Calculated properties

A Zn atom (bonded to 4 O; 3.85 Å from the defect) at an O vacancy holding one H (charge -1; as H on metal; the missing O was bonded to 3 In and 1 Zn; nearest metals In at 2.1 Å, Zn at 2.3 Å, In at 2.5 Å, In at 2.8 Å and Ga at 3.0 Å) in amorphous InGaZnO4 was studied in LAK on r2SCAN geometries (remark: such values missed their lab check; a learned potential made the glass; it may ionize in a larger cell; metals trap two of the electrons, and in HSE06 such forms are almost never as stable as charge +1; includes a lasting rearrangement of the glass), where its ⁶⁷Zn NMR quadrupolar coupling parameter C_Q equals -25.6 MHz.